Computed values

Formula  Symmetry  Case  Method  Remark  Result
the reaction CuI* → Cu* + I* on Al-terminated θ-CuAl2(001) precovered with 19.2 H per nm²  -  1.46 nm² cell  harmonic transition-state theory on optB88-vdW//rev-vdW-DF2  the same calculation in rev-vdW-DF2 missed its lab check on clean surfaces' barriers; the layer rearranges into a higher form than its reference, and a lower one may exist; no saddle was found on the path  log10 kf(200 °C) in s⁻¹ 5.5; log10 kf(300 °C) in s⁻¹ 6.9; log10 kf(400 °C) in s⁻¹ 7.8; log10 of the backward rate constant in site⁻¹ s⁻¹ at 300 °C and unit coverages 7.4; log10 γ (reaction probability per gas-phase collision with the surface, no blocking by the layer, 300 °C) 0.0
outward diffusion of O at the Al/Ir-terminated IrAl(110) surface  -  the most weakly bound atom of an adsorbed layer of 9.8 O atoms/nm² (5 per cell), with the others left on the surface, from its most stable site 2.15 to 4.3 Å deep to that up to 2.15 Å deep  r2SCAN+rVV10 on rescaled rev-vdW-DF2 geometries  not checked against measurements; a whole plane shifted sideways, so it may depend on the slab's size; metastable, as a structure with a displaced host atom lies lower; a lower minimum on the inner side makes the barrier from there higher; the saddle leads to a state with a displaced host atom; not the effective barrier, as the route passes a lower minimum that would trap the atom  energy of the saddle point relative to the starting site, without zero-point energy 0.71 eV
ferroelectric orthorhombic hafnium oxide  -  Ta–Si complex (Ta_Hf–Si_Hf), charge -2, spin 1/2, about C1 symmetry, nucleus: Hf with 7 O at 2.01 to 2.38 Å, 3.36 Å from the atom with the most spin  DD-PBE0 on HSE06 geometries  the electron may be partly the host's own  spin density integrated over the atom's Voronoi cell 0.005 electrons
amorphous In-Ga-Zn-O (In:Ga:Zn = 4:1:1)  -  O atom (bonded to 2 In, 1 Ga and 1 Zn; 2.91 Å from the defect) at an O vacancy holding one H (charge +1; as H on metal; the missing O was bonded to 2 In and 1 Ga; nearest metals Ga at 1.7 Å, In at 2.4 Å, In at 2.6 Å, In at 3.3 Å and In at 3.6 Å)  LAK on r2SCAN geometries  such values missed their lab check; a learned potential made the glass  ¹⁷O NMR quadrupolar coupling parameter C_Q -3.18 MHz
aqueous-phase rupture of the Si-H bond of the Si model Si(SiH3)2(OH)-H by HF accompanied by H3O⁺  -  microsolvated by 3 additional H2O, c(preassociated etchant) = 1 mol/L, competing associative path, not the lowest path found  PBE0-D3(BJ)/SMD//B3LYP-D4  this method missed its lab check  activation free energy at 25 °C (largest rise from the reactants or any earlier minimum) 77.0 kJ/mol
underdense amorphous InGaZnO4 of density 5.24 g/cm³  -  In atom (bonded to 5 O; 3.69 Å from the defect) at interstitial H (charge +1; as a hydroxyl; nearest metals Ga at 2.4 Å, Ga at 2.6 Å, In at 2.8 Å, In at 3.1 Å and Zn at 3.3 Å)  r²SCAN  not checked against measurements; a learned potential made the glass; includes a lasting rearrangement of the glass; without the cell's charged background, about 0.2 eV higher per unit of positive charge; with the core hole its sign may differ  In 1s binding energy shift in the initial-state approximation, relative to the In mean in the pristine film 0.54 eV; initial-state indium 1s core-electron binding energy minus that of the same atom without the defect 0.11 eV
rhombohedral bismuth telluride  R-3m, rhombohedral  Zn substitutional on Bi  HSE06  -  dNN(Zn–Te) at q = -1 2.61 angstrom; Zn off-site displacement, q = -1 1.19 angstrom
slab model of the orthorhombic Pca21 Hf0.5Zr0.5O2 (010) surface (free-standing, 6 cation layers)  -  polar axis: c, ordering: alternate Hf and Zr planes, adsorbate loading per face: 2 HCl per 27 Å²  HSE06 on r2SCAN+rVV10 geometries  not checked against measurements; the bare film is only metastable; sensitive to the arrangement of H  IE shift vs. bare film (from bulk Ev, avg. of both faces) 1.05 eV
tetragonal Mo2N (dimolybdenum nitride)  I4_1/amd, tetragonal  unsupported Ø 0.48 nm nanowire with [110] axial orientation, made, 9 atoms per unit cell, composition Mo6N3  PBEsol on rescaled r2SCAN geometries  not checked against measurements; partly reconstructed from the ideal cut  E − E_bulk per atom at 0 K 1.664 eV atom⁻¹; effective surface energy γ_eff at 0 K (excess energy per nominal area) 2.69 J m⁻²
polar orthorhombic Hf0.5Zr0.5O2 (space group 29) with cation-site Ga at 12.5% and compensating O vacancies on 3.12% of the O sublattice  -  ε = -2% (biaxial), (001) film, Hf14Zr14Ga4O62 SQS supercell, uniform P reversal, spacer and polar layers trading places  r2SCAN+rVV10  not checked against measurements  polarisation switching barrier 49.3 meV per formula unit; end-point energy difference of the switching path (final minus initial) at fixed dopant arrangement 48.4 meV per formula unit; spontaneous polarisation along c, taken as half the switched charge 45.3 μC cm⁻²
wurtzite AlN  P63mc  Mg on Al's site next to Mg on Al's site, charge 0, spin 1, about Cs symmetry, nucleus: N with 3 Al at 1.91 Å and 1 Mg at 2.29 Å, 3.2 Å from the atom with the most spin  HSE06  -  spin-up minus spin-down p occupation in the atom's PAW sphere 0.437 electrons
surface reaction Hf(NH)Cl_ads → HfCl_ads + NH_ads at the Hf/N-terminated (100) surface of HfN  -  -  harmonic transition-state theory on rev-vdW-DF2  this method missed its lab check on barriers  log10 kf(200 °C) in s⁻¹ -14.9; log10 kf(300 °C) in s⁻¹ -10.2; log10 kf(400 °C) in s⁻¹ -6.8; log10 of the backward rate constant in site⁻¹ s⁻¹ at 300 °C and unit coverages 10.7
4H-silicon carbide  P6_3mc, hexagonal  O–Sc complex (O_i–Sc_Si), 4H polytype, charge 0, spin 1/2, on the quasi-cubic site of Si, about Cs symmetry, nucleus: Sc with 1 O at 2.03 Å and 5 C at 2.08 to 2.77 Å, part of the defect, 2.42 Å from the atom with the most spin  PBEsol on HSE06 geometries  transition-metal guests' couplings missed their lab check  ⁴⁵Sc isotropic hfc constant -20.1 MHz; anisotropic hyperfine constant b of ⁴⁵Sc (A∥ = a + 2b) 4.40 MHz
rutile titanium dioxide  P4_2/mnm, tetragonal  Os substitutional on Ti, spin magnetic moments of 0 and 1 μB in charge states +4 and +3, respectively  HSE06  an unsure charge correction; depends on the cell's size; the host also self-traps holes; such barriers missed their lab check, and real ones can be far lower  classical hole capture barrier at charge +3 from the configuration coordinate diagram 0.00 eV; non-radiative hole-capture barrier by Marcus theory, starting from charge state +3 0.00 eV
individual silver atom adsorbed on the (110) surface of tantalum under an equibiaxial compressive strain of 3%  -  -  r2SCAN+rVV10  -  closest Ta separation at the diffusion saddle point (lowest-barrier hop) 2.72 angstrom; elevation above the unadsorbed surface's outermost atom at the activated state of the easiest hop 2.28 angstrom; Bader charge at the saddle point for the most favorable hop -0.33 e; abs(μ_spin) on the adatom (Hirshfeld, easiest-hop saddle) 0.00 μB
reactant complex of the gas-phase reaction Ru(dmbd)(CO)2 + Si(CH3)(OSiH3)3 → Ru(Si(OSiH3)3)(dmbd)(CH3)(CO)2  -  singlet; second reactant: a molecular model of a methyl; surface modeled: a low-k organosilicate; dmbd: 2,3-dimethylbutadiene  ωB97X-D3(BJ)  -  S_rel (298 K, 1 bar, separated reactants as zero) -219.2 J/(mol K); bond length d_Ru–Si of the additional bond between the two reacting species 2.40 angstrom; MBO of the extra Ru–Si bond between the two reactants 0.71; bond length d_Ru–H of the additional bond between the two reacting species 1.64 angstrom; MBO of the extra Ru–H bond between the two reactants 0.55; sum of Hirshfeld atomic charges Σq over the fragment from reactant 1 0.20 e
diamond(100)-(2×1), with one H on each dimer atom  -  etch step H(g) → H (on its neighbour C), with the surface's C-C parted (the first reaction of H• near the C-C back bond of (*C)2(*CH)CH), 1.01 nm² cell  transition-state theory on HSE06-D3(BJ)//r2SCAN+rVV10  this method missed its lab check on barriers; another bond may react more easily; semilocal DFT tends to lower or remove radicals' barriers  log10 of the rate of passing over the activation barrier in s⁻¹ per available site, gas reactant at 1 Torr, 25 °C -23.3; log10 of the rate of passing over the activation barrier in s⁻¹ per available site, gas reactant at 1 Torr, 250 °C -11.3; log10 of the rate of passing over the activation barrier in s⁻¹ per available site, gas reactant at 1 Torr, 600 °C -4.9
cubic MgO (magnesium oxide)  Fm-3m, cubic  Os substitutional on Mg, spin magnetic moments of 2 and 1 μB in charge states +2 and +1, respectively  r²SCAN  from an extrapolated curve; such barriers missed their lab check, and real ones can be far lower  classical thermal barrier for electron capture from the 1D configuration-coordinate model, starting charge state +2 1.81 eV
reaction MoO2(acac)2* → MoO2(CH3C(O)CHC(CH2)O)(acac)* + H* on Mo(111)  -  acac: acetylacetonate  harmonic transition-state theory on RPBE//rev-vdW-DF2  -  log10 kf(200 °C) in s⁻¹ 10.4; log10 kf(300 °C) in s⁻¹ 10.8; log10 kf(400 °C) in s⁻¹ 11.1; log10 of the backward rate constant in site⁻¹ s⁻¹ at 300 °C and unit coverages 5.9; log10 of the probability of reaction per surface impingement from the gas at 300 °C 0.0
Al2O3 on Si(001)  -  O atom (bonded to 3 Al at 1.76 to 1.84 Å; 4.5 Å from the defect's centre; 2.4 Å into the amorphous Al2O3 from the interface) at an O vacancy (charge +2; 4.3 Å into the amorphous Al2O3 from the interface) in a stack  r2SCAN ΔSCF on HSE06 geometries  atoms' shifts narrowly missed their lab check; one small model of the interface; includes a wider rearrangement of the stack; an unsure alignment  O 1s CLS vs. mean BE inside defect-free a-Al2O3 0.58 eV
Si-H bond of Si(SiH3)2(OH)-H, a model cluster for silicon, oxidized by aqueous H2O2 in the presence of HF  -  nonconcerted oxidation, 3 additional explicit H₂O, 1 M preformed etchant complex  ωB97M-V/C-PCM//B3LYP-D4  this method missed its lab check  ΔGRC relative to isolated reactants (T = 25 °C) 20.8 kJ/mol; free energy of the adduct intermediate relative to the isolated reactants at 25 °C 71.8 kJ/mol; G(TS2) − G(separated reactants), H–O forming, Si–H breaking, O–O breaking, 3 H transfers, 25 °C 121.1 kJ/mol; G_rel of the product complex (25 °C, reference: infinitely separated reactants) -423.8 kJ/mol
amorphous In-Ga-Zn-O (In:Ga:Zn = 2:1:3)  -  O atom (bonded to 1 In, 1 Ga and 1 Zn; 3.98 Å from the defect) at an O vacancy holding one H (charge -1; as H on metal; the missing O was bonded to 1 In and 2 Zn; nearest metals Zn at 1.2 Å, In at 1.8 Å, Zn at 2.0 Å, Zn at 3.2 Å and Zn at 3.3 Å)  r²SCAN  such values missed their lab check; a learned potential made the glass; it may ionize in a larger cell; metals trap two of the electrons, and in HSE06 such forms are almost never as stable as charge +1  ¹⁷O NMR quadrupolar coupling parameter C_Q 5.14 MHz; electric-field-gradient (EFG) asymmetry η 0.47
(0001) face of alpha-phase Al2O3, hydroxylated to 5.1 terminally bound and 5.1 bridge-bonded OH per nm²  -  Si atom (in C3H9Si; bonded to 3 C, and to O of the surface) of reacted SiMe3Cl (split into C3H9Si (on O) and Cl (on Al)), adsorbed at a surface density of 0.73 × 10¹⁴ per cm²  HSE06 ΔSCF on r2SCAN+rVV10 geometries  not checked against measurements; other products may be lower  ΔBE(Si 2p3/2) vs. Si bonded to 3 C and 1 Cl in Me3SiCl(g) 0.54 eV
single Bi adatom at a close-packed step on the Al(100) surface  -  -  transition-state theory on PBEsol with r2SCAN+rVV10's prefactor  the same calculation in r2SCAN+rVV10 missed its lab check on barriers  per-path rate constant for adatom hopping on the terrace at 25 °C 210 s⁻¹; per-path rate constant for adatom hopping on the terrace at 100 °C 20000 s⁻¹; per-path rate constant for adatom hopping on the terrace at 250 °C 3.5e+06 s⁻¹; per-path rate constant for adatom hopping on the terrace at 400 °C 6.1e+07 s⁻¹